Calculated properties

* ScZrNi4Al2 (space group #187), substitutional Ga on the Al site, Ga doping level: 25%: DFT-r2SCAN (remark: doubtful: differences from other cells or methods may come from unequal k-meshes, smearings or other settings) lattice parameter along the a axis 4.057 Å, cell length c 8.083 Å, mean dopant-site bond length (CN = 6) 2.436 Å
* WIr2Rh (space group #38), neutral W-on-Rh antisite, 32-atom supercell, elemental reference states: DFT-PBEsol defect formation enthalpy ΔH_f 0.34 eV
* Ba3TaN3 (space group Cmcm): DFT-PBEsol average volume per atom 22.5 Å³ per atom
* K3NiO2 (space group P41212), Co substituting for Ni, 1 in 4: AM05 net μ_spin per cell 5 μB, maximum site-projected spin moment 1.712 μB
* chalcopyrite CuInSe2 (space group I-42d), Re substituting for In, 1 in 8: DFT-r2SCAN lattice parameter along the a axis 5.769 Å, cell length c 11.61 Å, mean dopant-site bond length (CN = 4) 2.411 Å, ΔV_atom/V_atom -1.693 %
* RuBiAs (010) surface (space group #14), thickness t = 12.9 Å: DFT-r2SCAN work function Φ 4.52 eV
* KZrSe2F (space group #11): DFT (LDA) (remark: doubtful: it includes the strain energy of another functional's geometry) formation enthalpy -2.07 eV atom⁻¹
* chalcopyrite AgInSe2 (110) surface (space group #122), thickness t = 8.6 Å: DFT (LDA) (remark: doubtful: it includes the strain energy of another functional's geometry) surface energy per unit area 0.43 J m⁻²
* Zr2MoN3 (space group #12), neutral N vacancy defect (site 2 of 4), 36-atom supercell, elemental reference states: DFT-PBEsol defect formation enthalpy ΔH_f 2.73 eV
* FeSO4F (space group C2/c), Mn substituting for Fe, 1 in 4: MGGAC (remark: not the ground state) net μ_spin per cell 19 μB, maximum site-projected spin moment 4.318 μB
* Ca9Mg9Pd16Au2Si18 (space group #1), intermediate pair configuration: MACE-MPA-0 (machine-learned potential) defect pairing energy (negative when pairing is favourable) 0.028 eV
* MgZn5O6 (100) surface (space group #12), thickness t = 12.8 Å: DFT-HSE06 electron affinity 3.17 eV
* TiTaW2 (010) surface (space group #44), thickness t = 9.0 Å: DFT-HSE06 electronic DOS in a window of about ±0.2 eV centered on the Fermi energy 0.599 states/eV per atom
* MnCo2 (001) surface (space group #63), thickness t = 9.7 Å: vdW-DF2 (remark: doubtful: it includes the strain energy of another functional's geometry) surface energy per unit area 1.99 J m⁻²
* InSn (space group I41/amd), (110) surface, 6.9 Å film: DFT-r2SCAN surface energy per unit area 0.27 J m⁻²
* SrIr4Ga2Ge4 (001) surface (space group #121), thickness t = 13.4 Å: r²SCAN+SOC calculated VBM–CBM gap 0.00 eV